Calculated properties

| compound | space group | system | functional | remark | result |
|---|---|---|---|---|---|
| trigonal Ti3Cu4Ge2 | P31m | neutral Cu-on-Ti antisite defect, supercell size: 27 atoms | AM05 | - | DOS within ~0.4 eV of E_F 0.576 states/eV per atom |
| NbW2MoS8 | Imm2 | - | vdW-DF3-opt1 | - | DOS within ~0.4 eV of E_F 0.295 states/eV per atom |
| W2N3 | P63/mmc | P substituting for N (3-fold site), 1 in 24 | DFT-r2SCAN | - | DOS within ~0.4 eV of E_F 0.317 states/eV per atom |
| trigonal InGa5N5Sb | P3m1 | - | DFT (LDA) | - | DOS within ~0.4 eV of E_F 0.111 states/eV per atom |
| monoclinic BaIn4Sb2 | C2/m | neutral In vacancy (6-fold site), supercell size: 28 atoms | DFT-HSE06 | doubtful: the average over energy may be far from the value at the Fermi level itself, and can even change the other way | DOS within ~0.4 eV of E_F 0.307 states/eV per atom |
| triclinic Ba2Al3 | P-1 | Sn on the Al site (site 1 of 2), 1 out of 18 | DFT-HSE06 | - | DOS within ~0.4 eV of E_F 0.472 states/eV per atom |
| tetragonal MnPtPd2 | P4/mmm | - | DFT-PBEsol | - | DOS within ~0.4 eV of E_F 1.003 states/eV per atom; spin polarisation near the Fermi level 24.68 %; largest local spin magnetic moment μ_spin 3.787 μB |
| Pt2Ni12Ge7 | P-6 | Si substituting for Ge (site 1 of 3), 1 in 14 | DFT (LDA) | - | DOS within ~0.4 eV of E_F 0.466 states/eV per atom |
| tetragonal ScHfZrZn3 | I4/mmm | - | DFT-r2SCAN | - | DOS within ~0.4 eV of E_F 0.636 states/eV per atom; ΔH_mix relative to ScZr2Zn3 (P4/mmm) and ScHf2Zn3 (P4/mmm) 0.375 meV atom⁻¹ |
| orthorhombic Sr6Y3CdAg5 | Pmc2_1 | intermediate defect pair | DFT-r2SCAN | - | DOS within ~0.4 eV of E_F 0.864 states/eV per atom |
| orthorhombic La2FeGe4 | Amm2 | neutral Ge vacancy (site 4 of 4), supercell size: 35 atoms | GAM | - | DOS within ~0.4 eV of E_F 0.699 states/eV per atom; spin polarisation near the Fermi level -19.72 %; total spin magnetic moment of the cell 10.7 μB; largest local spin magnetic moment μ_spin 2.353 μB |
| tetragonal TaV5Rh2 | P-4m2 | Mo on the Ta site, 1 out of 4 | DFT-HSE06 | - | DOS within ~0.4 eV of E_F 0.587 states/eV per atom |
| Ni2In-type MnCoGe | - | Pd on the Co site, 1 out of 12 | DFT-r2SCAN | - | DOS within ~0.4 eV of E_F 0.445 states/eV per atom; spin polarisation near the Fermi level -13.83 %; total spin magnetic moment of the cell 51.79 μB; largest local spin magnetic moment μ_spin 3.714 μB |
| orthorhombic Ni6Cu7Al | Amm2 | Zn on the Ni site (site 1 of 6), dopant: Zn, 16.7% | r²SCAN+rVV10 | - | DOS within ~0.4 eV of E_F 0.699 states/eV per atom; spin polarisation near the Fermi level -40.41 %; total spin magnetic moment of the cell 1.892 μB; largest local spin magnetic moment μ_spin 0.554 μB |
| orthorhombic Nb14WPt | Cmmm | Mo on the Nb site (site 3 of 6), 1 out of 28 | DFT-r2SCAN | - | DOS within ~0.4 eV of E_F 0.958 states/eV per atom |
| tetragonal BaAu3Si | I4mm | neutral Au vacancy (9-fold site), supercell size: 25 atoms | DFT-r2SCAN | - | DOS within ~0.4 eV of E_F 0.371 states/eV per atom |